At the rev-vdW-DF2 level, CH3CH2OH adsorbed on Ir(111) precovered with 7.8 CO per nm² (1.03 nm² cell) (remark: the layer rearranges into a higher form than its reference, and a lower one may exist) shows a shortest bond from adsorbate O to surface Ir of 2.27 Å, a longest C-H bond length within the adsorbate of 1.11 Å, a C-C bond length within the adsorbate of 1.51 Å, a C-O bond length within the adsorbate of 1.46 Å and a O-H bond length within the adsorbate of 0.98 Å.